reaction Ni(CO)4* → Ni(CO)3* + CO* on Al/Ni-terminated NiAl(110) precovered with 3.2 CH3 per nm², A = 0.94 nm² | optB88-vdW//rev-vdW-DF2 (remark: the same calculation in rev-vdW-DF2 missed its lab check on clean surfaces' barriers; it binds differently on the clean surface) | TS energy shift, covered minus clean surface, gas-referenced -1.38 eV
reaction Mo(N(CH3)2)4* + H* → Mo(N(CH3)2)3* + HN(CH3)2* on Mo(110) precovered with 11.4 H per nm², A = 1.75 nm² | optB88-vdW//rev-vdW-DF2 (remark: the same calculation in rev-vdW-DF2 missed its lab check on clean surfaces' barriers; the clean surface's cell may differ in width) | TS energy shift, covered minus clean surface, gas-referenced 1.03 eV
reaction Rh(acac)(cod)* → Rh(cod)* + acac* on Rh(111) precovered with 1.3 acac per nm², 1.57 nm² cell, acac: acetylacetonate, cod: 1,5-cyclooctadiene | rev-vdW-DF2 (remark: this method missed its lab check on clean surfaces' barriers; the clean surface's value is doubtful) | TS energy shift, covered minus clean surface, gas-referenced 0.35 eV
the reaction Ru(acac)3* → Ru(CH3C(O)CHC(CH2)O)(acac)2* + H* on Ru(0001) precovered with 12.6 Si per nm², 1.59 nm² cell, acac: acetylacetonate | RPBE//rev-vdW-DF2 (remark: the layer has a lower arrangement that the search missed; the barrier may be far too high, as the path may not begin at the reactant's lowest pose; the surface itself rearranges; the layer rearranges into a lower form than its reference; the search may have missed a lower arrangement of the layer; only an estimate, as no saddle converged; it binds differently on the clean surface) | TS energy shift, covered minus clean surface, gas-referenced 0.65 eV
reaction Ru(acac)2(CO)2* → Ru(CH3C(O)CC(CH3)O)(acac)(CO)2* + H* on Al-terminated RuAl(100) precovered with 1.9 acac per nm², 1.61 nm² cell, acac: acetylacetonate | RPBE//rev-vdW-DF2 (remark: the barrier may be too high, as the path starts above the reactants' lowest state; the clean surface was searched harder than the layer) | TS energy shift, covered minus clean surface, gas-referenced 2.32 eV
splitting of surface-bound Si₃H₈ into adsorbed SiH₃SiH₂SiH₂ and one hydrogen adatom on the silicon-terminated (111) face of C54-structure TiSi₂ precovered with 8.8 extra silicon atoms per square nanometer, A = 1.36 nm² | RPBE//rev-vdW-DF2 (remark: it binds differently on the clean surface) | TS energy shift, covered minus clean surface, gas-referenced 0.73 eV
reaction AlH3(N(CH3)3)* → AlH2(N(CH3)3)* + H* on Al-terminated θ-CuAl2(001) precovered with 8.2 Cl per nm², A = 1.46 nm² | rev-vdW-DF2 (remark: this method missed its lab check on clean surfaces' barriers; the saddle has no imaginary mode on a rigid slab; the surface itself rearranges; the layer rearranges into a higher form than its reference, and a lower one may exist; it binds differently on the clean surface) | TS energy shift, covered minus clean surface, gas-referenced -0.41 eV
reaction O2* → 2 O* on Ir(111) precovered with 1.9 (MeCp) per nm², A = 1.61 nm² | rev-vdW-DF2 (remark: this method missed its lab check on clean surfaces' barriers; the clean surface's cell may differ in width) | TS energy shift, covered minus clean surface, gas-referenced -0.21 eV
reaction OH* → H* + O* on Si-terminated tetragonal MoSi2(112) precovered with 12.1 O per nm², A = 1.24 nm² | optB88-vdW//rev-vdW-DF2 (remark: the same calculation in rev-vdW-DF2 missed its lab check on clean surfaces' barriers; the layer has a lower arrangement that the search missed; the barrier may be too high, as the path starts above the reactants' lowest state; the surface itself rearranges; may include a further rebuilding of the surface) | TS energy shift, covered minus clean surface, gas-referenced 0.14 eV
dissociation of adsorbed Si₂Cl₆ into adsorbed SiCl₂SiCl₃ and Cl on Ni/Si-terminated NiSi(111) at a preadsorbed Si coverage of 2.6 nm⁻², A = 1.16 nm² | r2SCAN+rVV10//rev-vdW-DF2 (remark: the same calculation in rev-vdW-DF2 missed its lab check on clean surfaces' barriers; it binds differently on the clean surface) | TS energy shift, covered minus clean surface, gas-referenced 0.02 eV
the reaction SiH4* → SiH3* + H* on Ni-terminated δ-Ni2Si(100) (axes b < a < c) precovered with 1.9 (EtCp) per nm², 1.57 nm² cell | rev-vdW-DF2 (remark: this method missed its lab check on clean surfaces' barriers; the clean surface's cell may differ in width; the top lies below the separated reactants or products) | TS energy shift, covered minus clean surface, gas-referenced 0.31 eV
reaction Co(CH3NC(CH3)NCH2)* → Co* + CH3NC(CH3)NCH2* on Co/Si-terminated CoSi(100) precovered with 6.8 SiCl per nm², A = 1.17 nm² | optB88-vdW//rev-vdW-DF2 (remark: the same calculation in rev-vdW-DF2 missed its lab check on clean surfaces' barriers; the layer has a lower arrangement that the search missed; the saddle has no imaginary mode on a rigid slab; the layer rearranges into a lower form than its reference; it binds differently on the clean surface) | TS energy shift, covered minus clean surface, gas-referenced -0.28 eV